First-principles data

Calculations on CuAsSe4 [C2/m, no. 12] with PBEsol yield a lattice constant a of 11.53 Å, a lattice constant b of 3.752 Å, a lattice constant c of 6.435 Å, a density of 6.517 g/cm³, a mean distance to the nearest neighbour of 2.527 Å and a β of the conventional cell of 123.7 °.

Calculations on SrBi2O4 [C2/m, no. 12] (biaxially strained by -3% in the (100) plane, cell otherwise fixed) with MACE-MPA-0+D3(BJ) (machine-learned potential) yield an energy relative to the unstrained cell of 11.10 meV/atom and a mean in-plane stress, positive in tension of -3.370 GPa.

With r2SCAN, we obtain for TiAlN2 [Cm, no. 8] a density of states within about 0.4 eV of the Fermi level of 0.304 states/eV per atom and an energy relative to the P3m1 order of -79.24 meV/atom.

Calculations on AlNiO3 [R3c, no. 161] with LDA yield a magnetic moment of 0.18 μB/atom.

With HSE06@PBE, we obtain for CaC2 [I4/mmm, no. 139] a calculated band gap of 2.44 eV.

With LDA, we obtain for Al8C2S7O [Cm] (+1.5% biaxial strain in the (010) plane, other dimensions held) a calculated band gap of 1.87 eV.

Calculations on Zr6FeGa5 [Immm, no. 71] with r2SCAN yield a calculated band gap of 0.00 eV.

With HSE06, we obtain for Ti4IrNi3 [R-3m, no. 166] (under biaxial strain of -1.6% in the (0001) plane) a volume of 13.6 Å³/atom.

With CHGNet 0.3.0 (machine-learned potential), we obtain for C40 TaSi2 [P6_422, no. 181] (under biaxial strain of -1.5% in the (0001) plane) an energy relative to the unstrained cell of 5.230 meV/atom and a mean in-plane stress, positive in tension of -3.484 GPa.

With PET-OMAD-S+D3(BJ) (machine-learned potential), we obtain for YScAlN3 [Imm2, no. 44] (remark: without LO-TO splitting) a highest zone-center phonon of 617 cm-1.

Experiment gives Mg2GeO4 (spinel, Fd-3m) an optical gap of 5.1 eV (film, spectroscopic ellipsometry). With DD-RSH-CAM, we obtain for γ-Mg2GeO4 (5 GPa) a calculated smallest direct gap of 7.488 eV.

With HSE06, we obtain for NaInPH [P6_3mc, no. 186] a volume of 20.3 Å³/atom.

Calculations on Rh2Mg2Sn [P-3m1, no. 164] with vdW-DF3-opt1 yield a density of states within about 0.2 eV of the Fermi level of 0.453 states/eV per atom.

With MS1, we obtain for WSnS2Se2 [R3m, no. 160] (4.5 GPa) a density of states within about 0.2 eV of the Fermi level of 0.129 states/eV per atom.

With SevenNet-l3i5 (machine-learned potential), we obtain for CuZrF6 [I4/m] a formation energy of -2.89 eV/atom.

With PBEsol+SOC, we obtain for C7H7Cl2CuN7 [P-1] (at 3 GPa) a largest spin moment on one atom of 0.495 μB and a largest orbital moment on one atom, in size of 0.059 μB.